First-principles data

the reaction RuO(C2H5)F3* → RuOF3* + C2H5* on Ru(0001) by rev-vdW-DF2 (remark: further bonds break past the saddle) -> TS Ru···C distance (bond cleavage) 2.51 Å, absolute value of the transition-state imaginary frequency, frozen slab 196 cm-1, q_Bader(ads) at the TS -1.61 e, ZPE correction to the forward barrier -0.05 eV